Simulation summary

formula, space group, system, functional, remark, result
c-In₂O₃, -, "molybdenum dopant on an indium site next to a nitrogen dopant on an oxygen site, charge +2, C1 symmetry, atom: the defect's N, with 1 Mo, 3 In and 5 O as neighbours", r2SCAN meta-GGA, -, "single-atom (Einstein) wavenumber (stiffest axis, with all other atoms held) 853 cm-1; single-atom (Einstein) wavenumber (middle axis, with all other atoms held) 387 cm-1; single-atom (Einstein) wavenumber (softest axis, with all other atoms held) 336 cm-1"
wurtzite BeO, -, "boron dopant on a beryllium site next to an oxygen-site vacancy, charge +1, C3v symmetry, atom: the defect's B, with 3 O as neighbours", RPBE at r2SCAN's lattice, -, "single-atom (Einstein) wavenumber (stiffest axis, with all other atoms held) 733 cm-1"
4H-SiC, -, "fluorine dopant on a carbon site next to a scandium dopant on a silicon site, 4H polytype, charge +1, Cs symmetry, atom: the defect's F, with 2 Si and 1 Sc as neighbours", r2SCAN meta-GGA, -, "single-atom (Einstein) wavenumber (stiffest axis, with all other atoms held) 413 cm-1; single-atom (Einstein) wavenumber (middle axis, with all other atoms held) 278 cm-1; single-atom (Einstein) wavenumber (softest axis, with all other atoms held) 235 cm-1"
wurtzite AlN, -, "boron dopant on an aluminum site next to an aluminum-site vacancy, charge 0, C1 symmetry, atom: the defect's B, with 4 N as neighbours", HSE06 at r2SCAN's lattice, the ground state's spin is unsure, "single-atom (Einstein) wavenumber (stiffest axis, with all other atoms held) 732 cm-1"
polar orthorhombic HfO₂, #29, "nitrogen dopant on an oxygen site next to a scandium dopant on a hafnium site, charge +2, at a 3-fold site of O, C1 symmetry, atom: the defect's N, with 2 O, 1 Sc and 1 Hf as neighbours", r2SCAN meta-GGA, -, "single-atom (Einstein) wavenumber (stiffest axis, with all other atoms held) 792 cm-1; single-atom (Einstein) wavenumber (middle axis, with all other atoms held) 563 cm-1; single-atom (Einstein) wavenumber (softest axis, with all other atoms held) 545 cm-1"
2H-WSe₂, -, "molybdenum dopant on a tungsten site next to an interstitial hydrogen atom, 2H polytype, at the measured lattice, charge 0, C2v symmetry, atom: the defect's H, with 2 W and 1 Mo as neighbours", r2SCAN meta-GGA, -, "single-atom (Einstein) wavenumber (stiffest axis, with all other atoms held) 1324 cm-1; single-atom (Einstein) wavenumber (middle axis, with all other atoms held) 1116 cm-1; single-atom (Einstein) wavenumber (softest axis, with all other atoms held) 855 cm-1"
α-Al2O3, R-3c, "interstitial Al, charge +3, S6 symmetry, atom: the defect's Al, with 6 O and 2 Al as neighbours", PBEsol at r2SCAN's lattice, -, "single-atom (Einstein) wavenumber (stiffest axis, with all other atoms held) 639 cm-1"
diamond-cubic Ge, -, "substitutional nitrogen impurity next to a substitutional tin impurity, at the measured lattice, charge 0, C3v symmetry, atom: the defect's N, with 3 Ge and 1 Sn as neighbours", r2SCAN meta-GGA, -, "single-atom (Einstein) wavenumber (stiffest axis, with all other atoms held) 394 cm-1; single-atom (Einstein) wavenumber (middle axis, with all other atoms held) 347 cm-1; single-atom (Einstein) wavenumber (softest axis, with all other atoms held) 347 cm-1"